Calculated properties

BaCaZnCd [F-43m] | r2SCAN meta-GGA | electron mean free path at 300 K 3.579 nm
Ta-Ni compound Ta₄Ni₃ [P6/mmm] | BLYP | theoretical Eg 0.00 eV